| Formula | Symmetry | System | Functional | Result |
|---|---|---|---|---|
| Y4Se2S(10-17) slab | R-3m | Y2Se termination above S | r²SCAN+rVV10 | surface energy 0.8 J/m2 |
| CdZnSe2 | P-4m2 | - | r²SCAN+rVV10 | shortest Zn–Se distance 2.46 angstrom; shortest Cd–Se distance 2.63 angstrom |